DFT results

compound; space group; system; method; elastic Debye temperature [K]; experiment
Hf4Fe3Ir; P4/mmm; -; r²SCAN; 295.8; -
Nb8Rh; Fmmm; -; GGA-PBEsol; 343.9; -
VO2; Fm-3m; on the lattice of WO2; r²SCAN; 638.9; unstrained VO2 (phase not stated): Debye temperature = 750 K (150 to 300 K, calorimetric, heat capacity)
tetragonal Ag2CdSiSe4; #121; -; r²SCAN; 186.0; -
orthorhombic LaBi2; #62; -; SevenNet-l3i5 (machine-learned potential); 124.2; -
NbC; Immm; on the lattice of NbB; GGA-PBEsol; 764.0; unstrained NbC (NaCl type, Fm-3m): Debye temperature = 740 K (from elastic constants)
monoclinic K2AlInSb2; #8; -; HSE06; 169.1; -
rhombohedral CaYSe2; #166; -; r²SCAN; 336.2; -
hexagonal SiGe; #187; -; optB88-vdW; 444.6; -
rhombohedral Mg5ZnSSe5; #146; -; LDA; 248.6; -
tetragonal Ba3AsClBr2; #123; -; r²SCAN; 194.4; -
Sr2SiO4; I4/mmm; -; LDA; 605.3; -
monoclinic Li2MgY3S6; #12; -; GGA-PBEsol; 416.4; -
orthorhombic Ti3MoGa2; #65; -; GGA-PBEsol; 426.4; -
anti-CdI2-type CW2; -; -; GGA-PBEsol; 451.2; CW2 (phase not stated): Debye temperature = 330 K
HfZr2N2; Immm; -; r²SCAN; 461.8; -
monoclinic Zr4V4SiGe3; #6; -; r²SCAN; 482.8; -
orthorhombic BaCa2Al; #63; -; HSE06; 212.0; -
cubic CuHf; #221; -; GGA-PBEsol; 205.2; -
NbAu; P4/mmm; -; r²SCAN; 288.2; -
orthorhombic Pd6AuAl2; #69; -; r²SCAN; 275.2; -
trigonal Ba3Mg2Cu2As4; #164; -; r²SCAN; 298.3; -
monoclinic In2C3N6; #12; -; r²SCAN; 411.5; -
monoclinic AgBiTe; #15; -; r²SCAN; 139.8; -